First-principles data

ZnGaInO4 [No. 10], gallium-site scandium (ScGa), row-ordered Ga/Zn, charge state 0 by r2SCAN meta-GGA (remark: such values missed their lab check, which had only other elements) → initial-state ΔBE(Ga 2p) vs. defect-free crystal (single atom at r = 3.1 Å from defect center) 0.00 eV, mean initial-state Zn 2p binding energy shift of 2 atoms at 3.2 Å from the defect centre, relative to the pristine crystal 0.03 eV, mean initial-state Zn 2p binding energy shift of 3 atoms at 3.3 Å from the defect centre, relative to the pristine crystal 0.01 eV, mean initial-state Ga 2p binding energy shift of 2 atoms at 3.3 Å from the defect centre, relative to the pristine crystal -0.06 eV, initial-state ΔBE(Zn 2p) vs. defect-free crystal (single atom at r = 3.4 Å from defect center) 0.02 eV, initial-state ΔBE(In 3d) vs. defect-free crystal (single atom at r = 3.7 Å from defect center) 0.00 eV
GaN, boron–fluorine complex (BGa–FN), charge state 0 by r2SCAN meta-GGA (remark: such values missed their lab check, which had only other elements) → mean initial-state Ga 2p binding energy shift of 3 atoms at 2.9 Å from the defect centre, relative to the pristine crystal 0.28 eV, mean initial-state Ga 2p binding energy shift of 5 atoms at 3.1 Å from the defect centre, relative to the pristine crystal 0.17 eV, mean initial-state Ga 2p binding energy shift of 3 atoms at 3.5 Å from the defect centre, relative to the pristine crystal -0.04 eV
β-Ga2O3 [C2/m], C on O's site next to interstitial Ga, charge +3, on the Ga site with 4 O at 1.84 to 1.87 Å and the O site with 3 Ga at 1.84 to 1.94 Å by r2SCAN meta-GGA (remark: such values missed their lab check, which had only other elements) → initial-state ΔBE(Ga 2p) vs. defect-free crystal (single atom at r = 1.0 Å from defect center) 1.43 eV, initial-state ΔBE(Ga 2p) vs. defect-free crystal (single atom at r = 1.9 Å from defect center) 1.88 eV, initial-state ΔBE(Ga 2p) vs. defect-free crystal (single atom at r = 2.6 Å from defect center) 0.57 eV, initial-state ΔBE(Ga 2p) vs. defect-free crystal (single atom at r = 3.2 Å from defect center) 0.74 eV, initial-state ΔBE(Ga 2p) vs. defect-free crystal (single atom at r = 3.7 Å from defect center) 0.77 eV, initial-state ΔBE(Ga 2p) vs. defect-free crystal (single atom at r = 3.9 Å from defect center) 1.88 eV